crystal; symmetry; system; theory; remark; result
clean α-Al2O3(0001) surface; -; ordered monolayer of the thiol C12H23F3S (R-SH → RS* + H*, R = 12,12,12-trifluorododecyl, H* on a surface anion); BEEF-vdW on rev-vdW-DF2 geometries; "this kind of calculation missed its lab check; at one density or more, protons moved, so the layer isn't quite the equation's product; at one density or more, includes a rearrangement of the surface; at one density or more, a surface atom has sunk, which raises the work function, and another form may be as low"; packing density with the lowest energy per molecule (out of 2.56, 3.41 and 3.83) 3.83 molecules/nm²
bare (110)-oriented tungsten surface; -; Si atom (bonded to H and 3 N) of intact adsorbed SiH(NMe2)3, areal coverage of 0.88 per square nanometer; r²SCAN on r²SCAN+rVV10 geometries; at best metastable, as a reacted form is lower; "Bader charge of Si (ground state) 2.42 e; Bader charge of Si (with the core hole, counting its charge) 1.72 e; adsorbate's gain of Bader electrons with the core hole (which overstates the charge transfer) 0.89"
Zn on Al's site near the interface of amorphous Al2O3 on amorphous InGaZnO4; -; 0.9 Å into the amorphous Al2O3 from interface 1, at a site bonded to 4 O; HISS; "one site in one model; includes a wider rearrangement of the stack; involves a charge at which the stack's own anions bond to each other; not converged with the cell's size; the same calculation in HSE06 missed its lab check"; transition level above valence band of amorphous InGaZnO4 (+1/-1) 1.59 eV
oxygen vacancy near the SiO2/Ge(001) interface; -; 0.5 Å into the amorphous SiO2 from interface 1, total charge 0, reaction: Si-Ge + H2O → Si-OH + H-Ge; r²SCAN+rVV10; "one path at one site in one model; may include a change elsewhere in the stack; more than one step, with one saddle converged; not checked against measurements"; energy of the transition state relative to the neutral site alone and H2O in the gas 0.43 eV
rutile SnO2; P42/mnm; Al on Sn's site next to Ta on Sn's site, charge +1, spin 1/2, about Cs symmetry, nucleus: Sn with 6 O at 2.07 to 2.08 Å, 4.6 Å from the atom with the most spin; HSE; the isotropic part lacks core polarization; "principal ¹¹⁹Sn hyperfine value (smallest in size) 16.1 MHz; principal ¹¹⁹Sn hyperfine value (middle in size) 16.1 MHz; principal ¹¹⁹Sn hyperfine value (largest in size) 17.3 MHz"
wurtzite aluminum nitride; P63mc, #186; Ca_Al–Ga_Al, charge 0, spin 1/2, about C1 symmetry, nucleus: Al with 4 N at 1.86 to 1.93 Å, 1.93 Å from the atom with the most spin; HSE; the isotropic part lacks core polarization; "isotropic ²⁷Al hyperfine coupling a -22.1 MHz; axial ²⁷Al hyperfine coupling b (A∥ = a + 2b) 0.93 MHz"
hydroxylated monoclinic ZrO2(-111), with 2.3 terminal OH, 2.3 bridging OH and 2.3 H2O per nm²; -; reaction O-H* + SiH3(NiPr2) → O-SiH3* + HNiPr2 (first ligand exchange), 1.33 nm² cell; RPBE//r²SCAN+rVV10; "r2SCAN+rVV10 missed its lab check on barriers; other bonds change too; the path ends above the lowest product, and the step's own rise may be far lower"; overall barrier (largest rise from any state to a later one, desorption included) 1.09 eV
the aqueous oxidation of the Si-Si bond of SiF3-SiH3 (a cluster model of silicon) by H2SO5; -; 3 further explicit waters, etchant at 1 mol/L, its parts already together, multistep oxidation; r²SCAN-D4/SMD//B3LYP-D4; this method missed its lab check; "Gibbs energy of the reactant complex relative to the separated reactants (25 °C) 25.2 kJ/mol; Gibbs energy of the intermediate relative to the separated reactants (adduct, 25 °C) 48.1 kJ/mol; Gibbs energy of the second transition state relative to the separated reactants (Si-O forms, Si-Si breaks, O-O breaks and H transfer, 25 °C) 34.3 kJ/mol; Gibbs energy of the product complex relative to the separated reactants (25 °C) -500.6 kJ/mol"